Calculated properties

Calculations on ZnTe in F-43m (in shear on (111) along [1-10], other stresses relaxed) with DFT (r2SCAN) yield a stored elastic energy under 1.4% shear deformation of 0.4 meV per atom, a stored elastic energy under 3.5% shear deformation of 2.2 meV per atom, a stored elastic energy under 7% shear deformation of 8.6 meV per atom, a stored elastic energy under 10.5% shear deformation of 19.1 meV per atom, a stored elastic energy under 14% shear deformation of 33.3 meV per atom and a stored elastic energy under 17.5% shear deformation of 50.8 meV per atom.

With DFT (r2SCAN), we obtain for cubic InAs in F-43m (under uniaxial compression along [100], all other stress components relaxed) a strain energy at 0.8% compressive strain of 0.3 meV per atom, a strain energy at 2% compressive strain of 1.7 meV per atom, a strain energy at 4% compressive strain of 6.9 meV per atom, a strain energy at 6% compressive strain of 15.1 meV per atom, a strain energy at 8% compressive strain of 26.2 meV per atom and a strain energy at 10% compressive strain of 39.7 meV per atom.

Calculations on hexagonal Be in P63/mmc (stretched along [10-10], otherwise unconstrained) with DFT (r2SCAN) yield an energy relative to the unstrained structure at 15% tensile strain of 137.6 meV per atom, an energy relative to the unstrained structure at 17.5% tensile strain of 176.3 meV per atom, an energy relative to the unstrained structure at 20% tensile strain of 215.8 meV per atom, an energy relative to the unstrained structure at 22.5% tensile strain of 255.2 meV per atom, an energy relative to the unstrained structure at 25% tensile strain of 294.1 meV per atom and an energy relative to the unstrained structure at 27.5% tensile strain of 332.1 meV per atom.

With DFT (r2SCAN), we obtain for a periodically ordered alloy containing 1 Ga_Cu per 16 Cu lattice sites in Cu in Fm-3m (charge-neutral Cu15Ga supercell (Im-3m) under uniaxial tensile stress along [110]) an energy relative to the unstrained structure at 1% tensile strain of 0.5 meV per atom, an energy relative to the unstrained structure at 2.5% tensile strain of 2.9 meV per atom, an energy relative to the unstrained structure at 5% tensile strain of 9.7 meV per atom, an energy relative to the unstrained structure at 6.2% tensile strain of 13.9 meV per atom, an energy relative to the unstrained structure at 6.9% tensile strain of 16.2 meV per atom and an energy relative to the unstrained structure at 7.5% tensile strain of 18.1 meV per atom.